## trigonal CsGeO₆I (P312), neutral fluorine at an interstitial site (Fᵢ), 27-atom cell
DFT-r2SCAN results
net spin magnetic moment per cell: 1 μB
maximum atom-resolved spin moment: 0.601 μB